| Formula | Symmetry | Functional | Current spin polarization (I_maj − I_min)/(I_maj + I_min) [%] |
|---|---|---|---|
| Si1 Sr1 Zn1 | P6₃/mmc, no. 194 | r2SCAN meta-GGA | 0.0 |